DFT results

Task: estimate the DFT-LDA result for trigonal PbSn2SSe2 (P3m1, #156).
Answer: K0 61 GPa

Q: What does r2SCAN+D3(BJ) give for a sheet of Sn3GeSe8 (P2/m) (2 layers)?
A: The energy of cleavage is 0.3 J/m^2.